DFT results

## RbBa2YTe4 in Cmmm
r2SCAN+rVV10 results
mean atomic volume: 40.4 A^3/atom

## monoclinic TaTe2I2 in C2/m, monoclinic
optB86b-vdW results
net magnetic moment μ: 0.00 μB/atom

## rhombohedral MoSi62As in R3m, rhombohedral
r²SCAN results
mean atomic volume: 20.3 A^3/atom

## orthorhombic BaPoO3 in Pnma, orthorhombic
r²SCAN results
mean atomic volume: 17.0 A^3/atom

## Ca3VO4 in Cmmm, neutral V vacancy, V-rich
r2SCAN+U results
E_f: 1.77 eV

## rhombohedral NdLiSe2 in R-3m, rhombohedral, (0001) facet
r2SCAN+rVV10 results
surface formation energy: 0.39 J m⁻²

## monoclinic Sc6Pa2C7 in C2/m, monoclinic
r²SCAN results
remark: the magnetic order is undecided
maximum local magnetic moment: 0.10 μB
volume magnetization μ0M: 0.00 T

## orthorhombic Ga2NiSc in Cmcm, orthorhombic, (170) facet, non-spin-polarized
r²SCAN results
surface formation energy: 1.59 J m⁻²

## hexagonal In5IrSm3 in P-62m, hexagonal
r²SCAN results
mean atomic volume: 25.4 A^3/atom

## alpha-Al2SrO4
r2SCAN+rVV10 results
shear modulus: 49 GPa
modulus of elasticity: 124 GPa

## tetragonal SnGe25Si14 in P-4, tetragonal, (120) facet
r²SCAN results
remark: may be polar
surface formation energy: 1.34 J m⁻²

## rhombohedral Cu3MnP2 in R-3m, rhombohedral, (01-18) facet
r²SCAN results
surface formation energy: 0.65 J m⁻²

## Ag3ScSb2S6 in P-31c
r2SCAN+rVV10 results
net magnetic moment μ: 0.00 μB/atom

## tetragonal Hg2Ag3KGe2S8 in P-4, tetragonal
r²SCAN results
E_f: -0.41 eV atom⁻¹

## Ta6Au7C4 in R3m
r²SCAN results
net magnetic moment μ: 0.00 μB/atom

## MnFeSnSb2(PO4)6 in R3
r2SCAN+U results
shear modulus: 42 GPa
modulus of elasticity: 105 GPa